We ran LAK on r²SCAN geometries on an In atom (bonded to 5 O; 3.98 Å from the defect) at interstitial H (charge -1; as a hydroxyl; nearest metals Zn at 2.5 Å, In at 2.5 Å, In at 2.7 Å, Zn at 2.7 Å and Zn at 2.8 Å) in InGaZnO₄ (amorphous, quench rate = 270 K/ps) (remark: such values missed their lab check, which had only other elements; a learned potential made the glass; the structure isn't a minimum in HSE06; it may ionize in a larger cell; metals trap two of the electrons, and in HSE06 such forms are almost never as stable as charge +1; includes a lasting rearrangement of the glass) and found that its ¹¹⁵In quadrupolar coupling constant C_Q is -119 MHz.
We ran r²SCAN with semicore states on an In atom (bonded to 6 O at 2.08 to 2.34 Å) in non-crystalline In–Ga–Zn oxide with [In]:[Ga]:[Zn] = 2:1:1 (no defects, quench #2) (remark: such values missed their lab check, which had only other elements; a learned potential made the glass) and found that its ¹¹⁵In quadrupolar coupling constant C_Q is -165 MHz.
We ran r2SCAN meta-GGA on an In atom (bonded to 5 O; 3.72 Å from the defect) at an O vacancy (charge 0; the missing O was bonded to 1 In and 2 Zn; nearest metals In at 1.7 Å, Zn at 1.7 Å, Zn at 2.6 Å, In at 3.5 Å and In at 3.6 Å) in a-InZnO (In:Zn = 5:1) (remark: such values missed their lab check, which had only other elements; a learned potential made the glass) and found that its ¹¹⁵In quadrupolar coupling constant C_Q is 224 MHz and its ηQ is 0.41.
When an In atom (bonded to 5 O; 3.60 Å from the defect) at an O vacancy holding two H (charge +2; as one H on metal and a hydroxyl; the missing O was bonded to 1 In and 2 Ga; nearest metals Ga at 1.7 Å, Ga at 2.2 Å, In at 2.4 Å, In at 3.2 Å and Ga at 3.4 Å) in a-InGaO (In:Ga = 3:1) is calculated with r2SCAN meta-GGA (remark: such values missed their lab check, which had only other elements; a learned potential made the glass; includes a lasting rearrangement of the glass), the ¹¹⁵In quadrupolar coupling constant C_Q is -148 MHz and the ηQ is 0.89.
We ran LAK on r²SCAN geometries on an In atom (bonded to 5 O; 3.62 Å from the defect) at an O vacancy (charge 0; the missing O was bonded to 2 In, 1 Ga and 1 Zn; nearest metals Ga at 1.3 Å, In at 2.0 Å, In at 2.4 Å, Zn at 2.5 Å and In at 3.5 Å) in non-crystalline In–Ga–Zn oxide with [In]:[Ga]:[Zn] = 4:1:1 (remark: such values missed their lab check, which had only other elements; a learned potential made the glass) and found that its ¹¹⁵In quadrupolar coupling constant C_Q is 207 MHz.
We ran LAK on r²SCAN geometries on an In atom (with a share of the trapped electrons; neighbours O at 2.19, 2.21, 2.32, 2.36 and 2.38 Å; nearest metal In at 2.89 Å; 3.18 Å from the defect) at interstitial H (charge -1; as a hydroxyl; nearest metals In at 2.7 Å, In at 2.7 Å, In at 2.8 Å, In at 3.0 Å and In at 3.1 Å) in In₂O₃ in the amorphous state (remark: such values missed their lab check, which had only other elements; a learned potential made the glass; it may ionize in a larger cell; metals trap two of the electrons, and in HSE06 such forms are almost never as stable as charge +1) and found that its ¹¹⁵In quadrupolar coupling constant C_Q is -261 MHz and its ηQ is 0.54.
We ran HSE06 on r²SCAN geometries on an In atom (neighbours O at 2.01, 2.04, 2.11, 2.37 and 2.40 Å; nearest metal In at 3.06 Å; 2.48 Å from the defect) at an O vacancy (charge +2; the missing O was bonded to 3 In; nearest metals In at 2.3 Å, In at 2.5 Å, In at 3.0 Å, In at 3.2 Å and In at 3.5 Å) in amorphous In-Ga-Zn oxide (In:Ga:Zn = 10:1:1) (remark: such values missed their lab check, which had only other elements; a learned potential made the glass) and found that its ¹¹⁵In quadrupolar coupling constant C_Q is -432 MHz and its ηQ is 0.28.
We ran LAK on r²SCAN geometries on an In atom (bonded to 6 O at 2.09 to 2.47 Å) in non-crystalline In–Ga–Zn oxide with [In]:[Ga]:[Zn] = 5:1:3 (no defects, quench #2) (remark: such values missed their lab check, which had only other elements; a learned potential made the glass) and found that its ¹¹⁵In quadrupolar coupling constant C_Q is -176 MHz.